Computed values

We ran PBEsol + dilute-defect thermodynamics on TiSi2 in Cmcm (0.2 at.% excess Si) (remark: the same calculation in r2SCAN missed its lab check on diffusion in compounds; a lower path may exist) and found that its Ea^eff (V_Ti, a axis, 300 °C), formation + migration is 4.02 eV, its effective diffusion activation energy parallel to a at 300 °C, divacancy mechanism, including formation and migration terms is 3.84 eV and its effective diffusion activation energy Ea at 300 °C, Ti self-interstitial mechanism, a direction, sum of formation and migration energies is 8.08 eV.